DFT results

TiC (space group P63mc) by r²SCAN => calculated band gap 0.34 eV
Mg2ZnO3 (space group P-3m1, #164) by HSE06@PBE => calculated band gap 4.97 eV